Simulation summary

Calculations on the attack of HF2⁻, accompanied by NH4⁺, that cleaves the Ge–Si bond of Ge(SiH3)2(OH)-SiH3 (a molecular model of SiGe) in water (with 3 extra waters treated explicitly, 1 mol L⁻¹ preassembled etchant, direct pathway involving no adduct) with r2SCAN-D4/SMD//B3LYP-D4 (remark: this method missed its lab check; in ωB97M-V/SMD it lies below a neighboring minimum, so is no barrier from that side) yield a Gibbs energy ΔG at 25 °C of transition state 2 (2 hydrogen transfers) referenced to infinitely separated reactants of 141.8 kJ mol⁻¹.
With LC-ωPBE-D3(BJ)/SMD//B3LYP-D4, we obtain for the aqueous cleavage of the Si-C bond of SiF3-CH2Cl (a cluster model of a low-k film, as made or after a plasma) by water (3 further explicit waters, in pure water, associative path) (remark: this method missed its lab check; in ωB97M-V/SMD it lies below a neighboring minimum, so is no barrier from that side) a ΔG‡(TS2, H transfer) measured from the separated reactants at 25 °C of 9.4 kJ mol⁻¹.
With ωB97M-V/SMD//B3LYP-D4, we obtain for the aqueous cleavage of the Ge-O bond of Ge(OH)3-OSiH3 (a cluster model of SiGe's oxide) by OH⁻ (6 further explicit waters, etchant at 1 mol/L, associative path) (remark: this method missed its lab check; in ωB97M-V/SMD it lies below a neighboring minimum, so is no barrier from that side) a ΔG‡(TS2, H transfer) measured from the separated reactants at 25 °C of 4.4 kJ mol⁻¹.
Calculations on Ge-Si bond breaking by OH⁻(aq) in SiGe modeled as a Ge(SiH3)2F-SiH3 cluster (3 additional explicit H₂O, etchant at 1 mol L⁻¹, associative reaction path) with ωB97M-V/SMD//B3LYP-D4 (remark: this method missed its lab check; no saddle was found, so a constrained structure stands in for it) yield a ΔG of TS2 vs. separated reactants (Ge–Si cleavage, 25 °C) of 85.5 kJ mol⁻¹.
Calculations on the oxidation of the Ga–As bond in the GaAs cluster model GaCl2(H2O)-AsH2 by Br2 in aqueous solution (multistep oxidation in 1 M etchant with 3 extra explicit solvent waters) with LC-ωPBE-D3(BJ)/SMD//B3LYP-D4 (remark: this method missed its lab check; in ωB97M-V/SMD it lies below a neighboring minimum, so is no barrier from that side; includes the metal's uptake of water; the metal may hold too few waters) yield a ΔG of TS2 vs. separated reactants (Ga–As cleavage, 25 °C) of -165.2 kJ mol⁻¹.
With r2SCAN-D4/SMD//B3LYP-D4, we obtain for Si–N bond cleavage in Si(CH3)(NH2)2-NHSiH3 (SiCN cluster model) by HF with H3PO4 in aqueous solution (associative mechanism, 3 additional explicit waters, preformed etchant complex at 1 mol/L) (remark: this method missed its lab check; in ωB97M-V/SMD it lies below a neighboring minimum, so is no barrier from that side) a ΔG‡(TS2, H transfer) measured from the separated reactants at 25 °C of -54.3 kJ mol⁻¹.
With ωB97M-V/C-PCM//B3LYP-D4, we obtain for the aqueous cleavage of the Ge-O bond of Ge(GeH3)3-OGeH3 (a cluster model of germanium's native oxide) by HF with H3O⁺ (3 further explicit waters, etchant at 1 mol/L, its parts already together, associative path) (remark: this method missed its lab check; no saddle was found, so a constrained structure stands in for it) a ΔG of TS2 vs. separated reactants (Ge–O cleavage, 25 °C) of 14.2 kJ mol⁻¹.
With ωB97M-V/C-PCM//B3LYP-D4, we obtain for the aqueous cleavage of the Si-Si bond of SiH(NH2)2-SiH3 (a cluster model of silicon-rich nitride) by HF (3 further explicit waters, etchant at 1 mol/L, associative path) (remark: this method missed its lab check; in ωB97M-V/SMD it lies below a neighboring minimum, so is no barrier from that side) a Gibbs energy ΔG at 25 °C of transition state 2 (2 hydrogen transfers) referenced to infinitely separated reactants of 14.0 kJ mol⁻¹.
Calculations on Si-O bond breaking by HF2⁻(aq) in SiO2 modeled as a Si(OH)2F-OSi(OH)3 cluster (4 additional explicit H₂O, etchant at 1 mol L⁻¹, associative reaction path) with LC-ωPBE-D3(BJ)/SMD//B3LYP-D4 (remark: this method missed its lab check; the vibrations don't confirm a saddle) yield a G(TS2) − G(separated reactants) for Si–O bond breaking with H transfer at 25 °C of 38.4 kJ mol⁻¹.
Calculations on low-k organosilicate cluster model Si(CH3)2O(SiH2O) (ring), Si-O bond of Si(CH3)2-O, aqueous cleavage by H3PO4 (3 additional explicit H₂O, etchant at 1 mol L⁻¹, associative reaction path) with ωB97M-V/SMD//B3LYP-D4 (remark: this method missed its lab check; in ωB97M-V/SMD it lies below a neighboring minimum, so is no barrier from that side) yield a Gibbs energy ΔG at 25 °C of transition state 2 (2 hydrogen transfers) referenced to infinitely separated reactants of 41.1 kJ mol⁻¹.
With DLPNO-CCSD(T)/CBS//B3LYP-D4 plus ωB97M-V/SMD solvation, we obtain for the aqueous cleavage of the Si-Sn bond of SiH2(OH)-SnH3 (a cluster model of SiGeSn) by F⁻ (3 further explicit waters, etchant at 1 mol/L, associative path) (remark: this method missed its lab check; no saddle was found, so a constrained structure stands in for it; in ωB97M-V/SMD it lies below a neighboring minimum, so is no barrier from that side) a ΔG of TS2 vs. separated reactants (Si–Sn cleavage, 25 °C) of 33.6 kJ mol⁻¹.
With LC-ωPBE-D3(BJ)/SMD//B3LYP-D4, we obtain for the aqueous-phase scission of the Si-C linkage by F⁻ in the SiF3-CH3 cluster representing a low-κ organosilicate dielectric (6 additional explicit H₂O, etchant at 1 mol L⁻¹, associative reaction path) (remark: this method missed its lab check; in ωB97M-V/SMD it lies below a neighboring minimum, so is no barrier from that side; the vibrations don't confirm a saddle) a Gibbs free energy of TS2 (Si–O bond formation) relative to the separated reactants at 25 °C of 12.9 kJ mol⁻¹.